Calculated properties

1. a-Si3N4 with 4.3 NH2/nm² and 4.3 NH/nm², trimethylamine adsorbed, 1.16 nm² surface unit cell: transition-state theory on HSE06-D3(BJ)//r2SCAN+rVV10 (remark: not checked against measurements; one patch of a glass that a learned potential made; the slab has a lower form) Arrhenius activation energy of molecular desorption at 250 °C 0.50 eV, base-10 logarithm of the rate constant for desorption of the intact molecule in s⁻¹ at 150 °C 9.8, base-10 logarithm of the rate constant for desorption of the intact molecule in s⁻¹ at 250 °C 10.9, base-10 logarithm of the rate constant for desorption of the intact molecule in s⁻¹ at 350 °C 11.7, base-10 logarithm of the rate constant for desorption of the intact molecule in s⁻¹ at 450 °C 12.2
2. Si(111), with one H on each top Si atom, etch step H2O2(g) → H2O (near the surface, with no covalent bond to it) + O (on its neighbour Si and the site's own Si), with the surface's Si-Si (the named bond) parted (the first reaction of H2O2 near the Si-Si back bond of (*Si)2SiF2; once the site has reacted with 1 HF), 1.15 nm² cell: RPBE//r2SCAN+rVV10 (remark: not checked against measurements) E_ads before reaction (negative = bound) 0.05 eV, reaction energy ΔEr from the isolated reactants to the product -4.36 eV
3. one Ni atom on free-standing monolayer 1H-MoSe2 with a vacancy of one Mo and three of its Se neighbours (cut from the upper face): RPBE on r2SCAN+rVV10 geometries (remark: the same calculation in r2SCAN+rVV10 missed its lab check; the top is a crossing of two electronic states) saddle-point energy for permeation relative to the free atom -4.36 eV, energy relative to an adatom on the pristine sheet at the transition state for passing through -2.10 eV
4. zirconia in P4_2/nmc, #137, Hf_Zr: DD-RSH-CAM closest hafnium–oxygen distance, charge state +2 2.00 Å, distance of the Hf atom from the lattice site, charge +2 0.29 Å, closest hafnium–oxygen distance, charge state 0 2.07 Å, distance of the Hf atom from the lattice site, charge 0 0.00 Å
5. Ti2AlC in P6_3/mmc, #194, oxygen trapped by the aluminum vacancy, O at a site neighboring 3 Ti: r2SCAN+rVV10 on rescaled r2SCAN geometries (remark: not checked against measurements) vacancy trapping energy of interstitial oxygen neglecting zero-point energy (positive when trapping is favorable) 0.54 eV, trapping energy of interstitial oxygen at the vacancy (positive if trapping is favourable, including r2SCAN zero-point energy) 0.54 eV
6. gas-phase ion-pair formation e⁻ + AuMe(NH3) → Au(NH3)⁺ + CH3⁻ + e⁻: r2SCAN-D4//ωB97X-D3(BJ) (remark: not checked against measurements) thermochemical threshold at 0 K 10.37 eV
7. Ir(cyclo[C(CH2)CHCHCHCH])(cod) adsorbed on Ir(111), cod: 1,5-cyclooctadiene: optB88-vdW//rev-vdW-DF2 (remark: the same calculation in rev-vdW-DF2 missed its lab check) formation energy relative to Ir(s), CH4(g) and H2(g) 11.21 eV
8. the gas-phase dissociative electron attachment e⁻ + TaF(OH) → TaF + OH⁻: B2GP-PLYP-D3(BJ)//ωB97X-D3(BJ) (remark: not checked against measurements; a ground state's spin is unsure; spin-contaminated) thermochemical threshold at 0 K 3.83 eV
9. bare Ru(0001) surface, reaction Hf(OiPr)4 → Hf(OiPr)3* + OiPr* (Hf(OiPr)4 = tetraisopropoxohafnium), 1.57 nm² surface unit cell: r2SCAN+rVV10 (remark: this method missed its lab check on barriers; the saddle may be that of another motion) activation barrier from the adsorbed state 0.59 eV, apparent activation energy relative to the separated reactants -2.91 eV
10. gaseous AlFCl, name: chlorofluoroaluminium: binary-encounter-Bethe (BEB) theory on Hartree-Fock orbitals with an ωB97M-V threshold (remark: not checked against measurements) Maxwell-averaged electron ionisation rate coefficient ⟨σv⟩ at Te = 2 eV 2.1e-16 m³/s, Maxwell-averaged electron ionisation rate coefficient ⟨σv⟩ at Te = 3 eV 1.5e-15 m³/s, Maxwell-averaged electron ionisation rate coefficient ⟨σv⟩ at Te = 5 eV 9.3e-15 m³/s, Maxwell-averaged electron ionisation rate coefficient ⟨σv⟩ at Te = 10 eV 4.7e-14 m³/s
11. the gas-phase dissociative ionization e⁻ + OsF3 → OsF2 + F⁺ + 2 e⁻: CCSD(T)//ωB97X-D3(BJ) (remark: not checked against measurements) thermochemical threshold at 0 K 21.02 eV
12. BaPt5 in P6/mmm, #191, r2SCAN-relaxed structure: HSE06 + Boltzmann transport with a constant mean free path (remark: the same calculation in r2SCAN missed its lab check; the mean Hall coefficient's sign depends on the scattering that is assumed; may not be converged) normal Hall coefficient at 295 K (low field along a, negative for n-type conduction) -0.412 ×10⁻¹⁰ m³/C, normal Hall coefficient at 295 K in a weak magnetic field parallel to c (negative for n-type conduction) 1.63 ×10⁻¹⁰ m³/C, orientation-averaged normal Hall coefficient at 295 K (low field, negative for n-type conduction) 0.268 ×10⁻¹⁰ m³/C
13. hydroxylated monoclinic HfO2(-111), with 2.3 terminal OH and 2.3 bridging OH per nm², surface Hf atom (bonded to 6 O, and to Cl of the adsorbate; 1.9 Å below the adsorbate-free surface's top heavy atom; one of 2 alike) beside the adsorbed product of the step O-H* + Si2Cl6 → O-Si(SiCl3)Cl2* + HCl (SiCl3 = trichlorosilyl), coverage 0.76 per nm²: HSE06 ΔSCF on r2SCAN+rVV10 geometries (remark: its lab check passed, but had no case like this; its calibration, in a metal, may not carry over; the product may have lower forms; less sure, as electrons probably drifted into a level that the hole pulls down; less sure for a transition metal in a compound) Hf 4f7/2 core-level binding energy (CLBE, from the surface's pre-adsorption vacuum level, aligned to one measured peak) 21.50 eV
14. Pt2Si in I4/mmm, Si vacancy: r2SCAN + transition-state theory with r2SCAN vibrations (remark: this method missed its lab check on diffusion in compounds; a lower path may exist) log10 of the defect diffusion coefficient along the c axis in cm²/s at 300 °C -33.4
15. a shorted capacitor of wurtzite Al0.67Sc0.33N (0001) between Pt(111) electrodes, 8 cation planes thick, ordered alloy with zigzag chains of the rarer cation, fcc Pt strained to fit the film, abrupt single-domain model, with 1/3 H added for each outermost cation at its top interface, polarized toward the top interface: TASK on r2SCAN+rVV10 geometries (remark: not checked against measurements) shift in the top-electrode electron injection barrier, referenced to the stoichiometric interface -0.08 eV
16. Al7BN8 in Cm, #8, Cl_i, ordered alloy: r²SCAN (remark: the guest may have taken a host atom's site) closest chlorine–aluminum distance, charge state +2 2.16 Å, closest chlorine–aluminum distance, charge state +1 2.16 Å
17. H_i near the SiO2/Si-strained Si0.75Ge0.25(110) interface, site in a-SiO2 at 5.2 Å from interface no. 2, bound to 1 O in the +1 state and to 1 Si in the -1 state: HSE (remark: one site in one model; a metastable level; its depth differs with its charge; this method missed its lab check; includes rebonding) mass-weighted structural difference between the equilibrium geometries in charge states 0 and -1 6.9 amu^½ Å
18. orthorhombic (Pca2_1) ZrO2(001) ferroelectric capacitor with Cu(111) electrodes at zero bias, 8 cation layers, mismatch taken up by straining the fcc Cu, abrupt interfaces, no domain walls, P = 0 taken at cubic fluorite: RPBE on r2SCAN+rVV10 geometries (remark: the same calculation in r2SCAN+rVV10 missed its lab check; includes any change in the interface's bonding) switching-induced shift of the electron injection barrier (P away from minus toward the electrode) -0.30 eV
19. Cu3Al in Pmmn, #59, Al_Cu–Cu_i complex, lowest-energy structure of its kind found, lattice parameters b > a: r2SCAN + dilute-defect thermodynamics with r2SCAN vibrations (remark: not checked against measurements) lg cd at thermal equilibrium, 400 °C, stoichiometric material, cd per lattice site -21.6, base-10 logarithm of the equilibrium number of defects per lattice site at 400 °C in off-stoichiometric material with 0.2 at.% excess aluminum -21.3, base-10 logarithm of the equilibrium number of defects per lattice site at 400 °C in off-stoichiometric material with 0.2 at.% excess copper -21.9
20. InGaZnO4 in P2/m, N on O's site next to a vacancy of In, Ga and Zn ordered in rows, charge +4, C1 symmetry, local vibrational mode: the 2nd highest of 5: PBEsol at r2SCAN's lattice (remark: its lab check passed, but had no case like this; the structure may be metastable in r2SCAN) harm. freq. 1251 cm^-1
21. elementary step CHCHNH2* → CHCHNH* + H* at the Al/Ni-terminated (110) surface of NiAl: r2SCAN+rVV10//rev-vdW-DF2 (remark: the same calculation in rev-vdW-DF2 missed its lab check) intrinsic activation energy of the surface step, from the adsorbed reactant 0.70 eV
22. SiF2* on Ni/Si-terminated NiSi(111): RPBE//rev-vdW-DF2 (remark: the same calculation in rev-vdW-DF2 missed its lab check on binding energies; some starts fell apart, so it may be short-lived) harmonic Gibbs free energy of adsorption at 10 Pa and 200 °C -0.42 eV, harmonic Gibbs free energy of adsorption at 10 Pa and 300 °C -0.17 eV, harmonic Gibbs free energy of adsorption at 10 Pa and 400 °C 0.09 eV
23. dissociation step *CCCCC → *CCCC + *C on the (211) facet of Rh: RPBE//rev-vdW-DF2 intrinsic activation energy of the surface step, from the adsorbed reactant 1.06 eV
24. NH on am-SiO2 with a surface OH concentration of 4.1×10¹⁴ cm⁻², molecularly adsorbed at 0.69 per nm²: r2SCAN+rVV10 (remark: one small patch, and a learned potential made the glass; the surface is metastable, as it has a lower form; at best metastable, as a reacted form is lower in r2SCAN+rVV10) distortion energy of the surface on adsorption 0.05 eV, distortion energy of the adsorbate, E_dist,ads 0.00 eV, interaction term of the adsorption energy, with adsorbate and surface in their deformed geometries -0.43 eV, nonlocal vdW term of the adsorption energy -0.06 eV, ΔZPVE upon adsorption 0.06 eV, highest normal-mode wavenumber of the adsorbate in the harmonic approximation 3332 cm^-1